r2SCAN shifted to the HSE06 gap gives trigonal Tl2MoO4 a RI (long-wavelength limit) of 2.13, an electronic part of the relative permittivity (ε_el) of 4.53, an index of refraction at 589 nm of 2.21, a birefringence Δn at long wavelengths of 0.001, a birefringence at 589 nm of 0.013 and a V-number of 20.
r2SCAN shifted to the HSE06 gap predicts that Ca3Sm2UP6 (C2/m) has a RI (long-wavelength limit) of 3.41, an electronic part of the relative permittivity (ε_el) of 11.6, an index of refraction at 589 nm of 3.99, a birefringence Δn at long wavelengths of 0.224, a birefringence at 589 nm of 0.863 and a direct-transition absorption onset at α = 1 × 10⁴ cm⁻¹ of 1.35 eV.
r2SCAN shifted to the HSE06 gap predicts that Tb2SnS5 (Pbam) has a RI (long-wavelength limit) of 2.89, an electronic part of the relative permittivity (ε_el) of 8.36, an index of refraction at 589 nm of 3.24, a birefringence Δn at long wavelengths of 0.103, a birefringence at 589 nm of 0.213 and a direct-transition absorption onset at α = 1 × 10⁴ cm⁻¹ of 1.48 eV.
r2SCAN shifted to the HSE06 gap predicts that V2O3(SO4)2 (P2_1/c) has a RI (long-wavelength limit) of 1.88, an electronic part of the relative permittivity (ε_el) of 3.53, an index of refraction at 589 nm of 1.95, a birefringence Δn at long wavelengths of 0.067, a birefringence at 589 nm of 0.084 and a V-number of 17.
r2SCAN+rVV10 shifted to the HSE06 gap predicts that C17H13NO (P-1) has a RI (long-wavelength limit) of 1.93, an electronic part of the relative permittivity (ε_el) of 3.72, an index of refraction at 589 nm of 2.05, a birefringence Δn at long wavelengths of 0.585, a birefringence at 589 nm of 0.728 and a V-number of 8.7.
r2SCAN shifted to the HSE06 gap gives RbY3F10 (P6_3mc) a RI (long-wavelength limit) of 1.52, an electronic part of the relative permittivity (ε_el) of 2.31, an index of refraction at 589 nm of 1.53, a birefringence Δn at long wavelengths of 0.001, a birefringence at 589 nm of 0.001 and a V-number of 100.
r2SCAN+rVV10 shifted to the HSE06 gap gives CsRbBi (R3m) a RI (long-wavelength limit) of 2.76, an electronic part of the relative permittivity (ε_el) of 7.62, an index of refraction at 589 nm of 2.72, a birefringence Δn at long wavelengths of 0.210, a birefringence at 589 nm of 0.075 and a direct-transition absorption onset at α = 1 × 10⁴ cm⁻¹ of 0.65 eV.
r2SCAN+rVV10 shifted to the HSE06 gap gives Fr2TiS3 (Cmcm) a RI (long-wavelength limit) of 2.24, an electronic part of the relative permittivity (ε_el) of 5.04, an index of refraction at 589 nm of 2.53, a birefringence Δn at long wavelengths of 0.228, a birefringence at 589 nm of 0.649 and a direct-transition absorption onset at α = 1 × 10⁴ cm⁻¹ of 2.28 eV.
r2SCAN+rVV10 shifted to the HSE06 gap predicts that LiPdCl4 (P-1) has a RI (long-wavelength limit) of 2.28, an electronic part of the relative permittivity (ε_el) of 5.18, an index of refraction at 589 nm of 3.25, a birefringence Δn at long wavelengths of 0.227, a birefringence at 589 nm of 1.891 and a direct-transition absorption onset at α = 1 × 10⁴ cm⁻¹ of 1.96 eV.
r2SCAN shifted to the HSE06 gap predicts that Sm3CoAlS7 (P63) has a RI (long-wavelength limit) of 2.49, an electronic part of the relative permittivity (ε_el) of 6.19, an index of refraction at 589 nm of 2.73, a birefringence Δn at long wavelengths of 0.083, a birefringence at 589 nm of 0.434 and a direct-transition absorption onset at α = 1 × 10⁴ cm⁻¹ of 2.18 eV.
r2SCAN shifted to the HSE06 gap predicts that Sr6(BP4O16)(PO4) (I-4c2) has a RI (long-wavelength limit) of 1.61, an electronic part of the relative permittivity (ε_el) of 2.58, an index of refraction at 589 nm of 1.62, a birefringence Δn at long wavelengths of 0.001, a birefringence at 589 nm of 0.001 and a V-number of 78.
r2SCAN+U shifted to the HSE06 gap gives Na7U5Si4O24 (P-1) a RI (long-wavelength limit) of 1.79, an electronic part of the relative permittivity (ε_el) of 3.21, an index of refraction at 589 nm of 1.83, a birefringence Δn at long wavelengths of 0.132, a birefringence at 589 nm of 0.138 and a direct-transition absorption onset at α = 1 × 10⁴ cm⁻¹ of 4.02 eV.
r2SCAN+rVV10 shifted to the HSE06 gap predicts that SrLa2Br8 (C2/m) has a RI (long-wavelength limit) of 1.93, an electronic part of the relative permittivity (ε_el) of 3.73, an index of refraction at 589 nm of 1.98, a birefringence Δn at long wavelengths of 0.086, a birefringence at 589 nm of 0.095 and a V-number of 27.
r2SCAN+rVV10 shifted to the HSE06 gap gives CsYGeI6 (P312) a RI (long-wavelength limit) of 2.06, an electronic part of the relative permittivity (ε_el) of 4.24, an index of refraction at 589 nm of 2.18, a birefringence Δn at long wavelengths of 0.057, a birefringence at 589 nm of 0.088 and a V-number of 11.
r2SCAN+rVV10 shifted to the HSE06 gap predicts that C10H10AuClN2S2 (C2/c) has a RI (long-wavelength limit) of 1.98, an electronic part of the relative permittivity (ε_el) of 3.93, an index of refraction at 589 nm of 2.10, a birefringence Δn at long wavelengths of 0.442, a birefringence at 589 nm of 0.582 and a V-number of 8.8.
r2SCAN+U shifted to the HSE06 gap predicts that Li3FeHP2O8 (P-1) has a RI (long-wavelength limit) of 1.66, an electronic part of the relative permittivity (ε_el) of 2.77, an index of refraction at 589 nm of 1.68, a birefringence Δn at long wavelengths of 0.053, a birefringence at 589 nm of 0.055 and a V-number of 68.
r2SCAN shifted to the HSE06 gap gives ZnSnTeO6 (P-31c) a RI (long-wavelength limit) of 1.94, an electronic part of the relative permittivity (ε_el) of 3.77, an index of refraction at 589 nm of 1.98, a birefringence Δn at long wavelengths of 0.069, a birefringence at 589 nm of 0.065 and a V-number of 33.
r2SCAN shifted to the HSE06 gap predicts that Sm3Si2O6Cl5 (C2/m) has a RI (long-wavelength limit) of 1.73, an electronic part of the relative permittivity (ε_el) of 2.99, an index of refraction at 589 nm of 1.75, a birefringence Δn at long wavelengths of 0.048, a birefringence at 589 nm of 0.054 and a V-number of 45.
r2SCAN shifted to the HSE06 gap gives Al2O3 (C2/c) a RI (long-wavelength limit) of 1.68, an electronic part of the relative permittivity (ε_el) of 2.82, an index of refraction at 589 nm of 1.69, a birefringence Δn at long wavelengths of 0.011, a birefringence at 589 nm of 0.011 and a V-number of 83. In the lab, Al2O3 (amorphous) shows an electronic permittivity of 3.2. In the lab, Al2O3 (corundum, R-3c) shows a size of the birefringence of 0.008 (single crystal, visible). In the lab, Al2O3 (sapphire) shows a refractive index of 1.75 (mean value).
r2SCAN shifted to the HSE06 gap predicts that CrPTe (P213) has a RI (long-wavelength limit) of 3.85, an electronic part of the relative permittivity (ε_el) of 14.8, an index of refraction at 589 nm of 5.19, a direct-transition absorption onset at α = 1 × 10⁴ cm⁻¹ of 1.68 eV, a calculated absorption onset relative to the band gap of 0.40 eV and a direct-transition absorption onset at α = 10 × 10⁴ cm⁻¹ of 2.00 eV.
r2SCAN+U shifted to the HSE06 gap gives Cr3(PO4)2 (P-1) a RI (long-wavelength limit) of 1.74, an electronic part of the relative permittivity (ε_el) of 3.02, an index of refraction at 589 nm of 1.76, a birefringence Δn at long wavelengths of 0.048, a birefringence at 589 nm of 0.050 and a V-number of 50.
r2SCAN shifted to the HSE06 gap predicts that Ga27As25N2 (P1) has a RI (long-wavelength limit) of 3.32, an electronic part of the relative permittivity (ε_el) of 11.0, an index of refraction at 589 nm of 3.73, a birefringence Δn at long wavelengths of 0.022, a birefringence at 589 nm of 0.209 and a direct-transition absorption onset at α = 1 × 10⁴ cm⁻¹ of 0.98 eV.
r2SCAN+rVV10 shifted to the HSE06 gap gives HfTiS4 (P2/m) a RI (long-wavelength limit) of 3.20, an electronic part of the relative permittivity (ε_el) of 10.2, an index of refraction at 589 nm of 4.00, a birefringence Δn at long wavelengths of 0.576, a birefringence at 589 nm of 1.026 and a direct-transition absorption onset at α = 1 × 10⁴ cm⁻¹ of 1.32 eV.
r2SCAN+rVV10 shifted to the HSE06 gap predicts that CaPb2SnS4 (P2/m) has a RI (long-wavelength limit) of 3.59, an electronic part of the relative permittivity (ε_el) of 12.9, an index of refraction at 589 nm of 4.11, a birefringence Δn at long wavelengths of 0.105, a birefringence at 589 nm of 0.078 and a direct-transition absorption onset at α = 1 × 10⁴ cm⁻¹ of 0.66 eV.